harmonic transition-state theory on r2SCAN+rVV10//rev-vdW-DF2 predicts that the reaction Cu(CH3C(O)CHC(CH2)O)(acac)* → Cu(acac)* + CH3C(O)CHC(CH2)O* on Al-terminated θ-CuAl2(001) (acac: acetylacetonate) (remark: the same calculation in rev-vdW-DF2 missed its lab check on barriers; the surface itself rearranges; a bond is so stretched that an adsorbate may be little more than its pieces) has a log10 of the forward rate constant in s⁻¹ (200 °C) of 7.3, a log10 of the forward rate constant in s⁻¹ (300 °C) of 8.3 and a log10 of the forward rate constant in s⁻¹ (400 °C) of 8.9.
r2SCAN+rVV10 predicts that an O atom (in OS; bonded to S, and to Ru of the surface) of reacted SOCl2 (split into OS (on Ru) and 2 × Cl (on Ru)) on 0.25 ML O(hcp)/Ru(0001)-(2×2) (coverage 0.99 per nm²) (remark: other products may be lower) has a bond length O-S of 1.59 Å, a bond length O-Ru (to the surface) of 2.08 Å and a height above the adsorbate-free surface's top heavy atom of 0.8 Å.
DFT-PBEsol predicts that intermetallic La₂Ni₂In in No. 55 (r2SCAN structure, axes c < a < b) has a mean Fermi velocity of 3.37 ×10⁵ m/s.
r2SCAN+rVV10 gives the band of the scissor of SiH2 bonded to C and Ge (one mode per cell) at the reacting site after the step SiH3CH3(g) → SiH2CH3* + H* (at the two atoms of one dimer (bare Ge and bare Ge)) on Si (001) (2×1 phase, H-capped elsewhere) (2.4 nm² cell) (remark: not checked against measurements; this method's intensities are noisy on Si and Ge, and weak ones by twofold or more; the product may have lower forms) an infrared intensity (per cell, field normal to the surface) of 3.9 km/mol.
r2SCAN with HSE06 band edges predicts that interstitial Pd in Si2ON2 in Cmc21 (in the growth that favours it most, with chemical potentials relative to the elements of -0.25 eV for Pd) (remark: a lower state may be missing; not checked against measurements) has a formation energy with Fermi level at valence band top (charge +1) of 0.66 eV, a formation energy with Fermi level at valence band top (charge 0) of 3.20 eV, a formation energy with Fermi level at valence band top (charge -1) of 8.70 eV, a formation energy with Fermi level at valence band top (charge -2) of 13.74 eV and a formation energy with Fermi level in mid gap of 3.20 eV.
r2SCAN ΔSCF on r2SCAN+rVV10 geometries gives a C atom (bonded to 3 H and O) of intact adsorbed SiMe3(OMe) on (2×2) phase of fcc-site O on Ir(111) at 1/4 ML coverage (coverage 0.98 per nm²) (remark: its lab check passed, but had no case like this; a bond of the surface opens) a core-level C 1s binding energy (from the Fermi level, calibrated to one measured line) of 285.59 eV.
RPBE//rev-vdW-DF2 gives the reaction CH2CH* + O* → CH2C* + OH* on W(110) (remark: not checked against measurements) a reaction energy (each species adsorbed separately) of 1.08 eV.
transition-state theory on HSE06-D3(BJ)//r2SCAN+rVV10 predicts that the reaction N-H* + Ru(EtCp)(NC4H4) → N-Ru(EtCp)* + pyrrole (Ru(EtCp)(NC4H4) = (ethylcyclopentadienyl)(pyrrolyl)ruthenium) at a full inhibitor layer of acetic acid (bound by AcOH + NH2* → C2H3O2* + NH3; 4.3 per nm²), less one molecule per cell, on amorphous Si₃N₄ with surface densities of 4.3 NH₂ and 4.3 NH per nm² (1.16 nm² cell, gas at 10 Pa) (remark: not checked against measurements; its edge-sharing tetrahedra may be unusually reactive; one patch of a glass that a learned potential made; the slab has a lower form; with estimated vibrations) has a Arrhenius activation energy of the reaction from the adsorbed state (250 °C) of 2.14 eV, a log10 of the rate constant of the reaction from the adsorbed state in s⁻¹ (250 °C) of -8.4, a log10 of the reverse rate constant in s⁻¹ (250 °C) of 12.4, a Arrhenius activation energy of desorption of the gaseous product (250 °C) of 0.92 eV, a log10 of the rate constant of desorption of the gaseous product in s⁻¹ (250 °C) of 9.8 and a log10 of the reaction probability per collision (250 °C) of -19.7.
HSE06 + Boltzmann transport with a constant relaxation time predicts that A15 AsV₃ in No. 223 (r2SCAN structure) (remark: the same calculation in r2SCAN missed its lab check on Hall coefficients for a constant mean free path; this method found a gap on its coarse mesh, which may be false) has an ordinary weak-field Hall coefficient at 295 K (negative if electron-like) of 2.17 ×10⁻¹⁰ m³/C.
RPBE//rev-vdW-DF2 gives SiBr₄* → SiBr₃* + Br* on the Si-terminated (101̄1) surface of hexagonal MoSi₂ (remark: the surface itself rearranges) an energy of the transition state relative to the gas-phase reactant of 1.11 eV.
DFT-PBEsol gives a supported Mn_4 cluster on bare AlN(101̄0) (lowest form found, unreacted with the surface) (remark: the same calculation in r2SCAN+rVV10 missed its lab check; its magnetic state differs between methods; the flat form isn't level) a binding energy per atom against isolated adatoms (positive if bound) of 0.60 eV, an energy to detach one atom as an isolated adatom of 0.97 eV, a binding energy per atom against free atoms (positive if bound) of 2.95 eV and an energy to split into adsorbed clusters of 2 and 2 atoms of 0.63 eV.
PBE0-D3(BJ)/SMD//B3LYP-D4 gives neutral Si–N bond hydrolysis in Si(NH₂)₃–N(CH₃)₂ (SiCN cluster model) in water (3 further explicit waters, in pure water, associative path) (remark: this method missed its lab check) a Gibbs energy of the reactant complex relative to the separated reactants (25 °C) of -2.0 kJ/mol, a Gibbs energy of the first transition state relative to the separated reactants (Si-O forms, 25 °C) of 55.2 kJ/mol, a Gibbs energy of the intermediate relative to the separated reactants (adduct, 25 °C) of -11.0 kJ/mol, a Gibbs energy of the second transition state relative to the separated reactants (Si-N breaks, 25 °C) of -9.7 kJ/mol and a Gibbs energy of the product complex relative to the separated reactants (25 °C) of -54.1 kJ/mol.
HSE06 ΔSCF on r2SCAN+rVV10 geometries gives a C atom (bonded to H, 2 C and Pt, and to Zn of the surface) of intact adsorbed Pt(MeCp)Me3 on bare amorphous InGaZnO4 (coverage 0.86 per nm²) (remark: not checked against measurements; one small patch, and a learned potential made the glass) a core-level C 1s binding-energy shift (relative to C bonded to H, 2 C and Pt in gaseous Pt(MeCp)Me3, 1.41, 1.43 and 2.33 Å from its heavy neighbours) of 0.57 eV.
rev-vdW-DF2 predicts that CH3Br adsorbed on N-terminated ε-TaN(10-11) (remark: this method missed its lab check) has an adsorption energy (negative if bound) of -1.27 eV and a formation energy (against CH4(g), HBr(g) and H2(g)) of -0.51 eV.
B2GP-PLYP-D3(BJ)//ωB97X-D3(BJ) predicts that gaseous IrF2Cl2 (name: dichlorodifluoroiridium) (remark: not checked against measurements) has a vertical ionization energy of 11.55 eV, a vertical electron affinity of 4.27 eV, an adiabatic electron affinity of 4.45 eV and an anion vertical detachment energy of 4.64 eV.
HISS predicts that three-coordinated Si defect (2 × Si, 1 × O neighbors) near the interface of Si(001) with SiO₂ (1.2 Å into the Si from interface 1, total charge 0, reaction: Si• + H2 → Si-H + H) (remark: one path at one site in one model; the released atom ends up bonded, not free; the same calculation in HSE06 missed its lab check) has an energy of the initial state relative to the neutral dangling bond alone and H2 in the gas of 0.09 eV, an energy of the transition state relative to the neutral dangling bond alone and H2 in the gas of 1.00 eV, an energy of the final state relative to the neutral dangling bond alone and H2 in the gas of -0.42 eV and a reaction energy from separated reactants to separated products of 0.83 eV.